DFT results

compound  symmetry  system  method  density of states within about 0.2 eV of the Fermi energy [states/eV per atom]
YNiIn2  Cmcm  (001) surface, 10.9 Å film  HSE06  0.604